Compound & Space group & Method & Remark & Structural energy difference relative to the P43212 form [meV/atom] \\
\hline
β-tin Ge & I4$_{1}$/amd, #141 & PBEsol & doubtful: it includes the strain energy of another functional's geometry & 52.70 \\
quartz (SiO$_{2}$) & P3$_{2}$21, #154 & MACE-MPA-0 (machine-learned potential) & - & 8.87 \\